DFT results

gaseous CrI2⁻, sextet, anion of: chromium diiodide
functional: ωB97X-D3(BJ)
distance from central Cr to ligand I: 2.632 Å
θ(I–Cr–I): 180 deg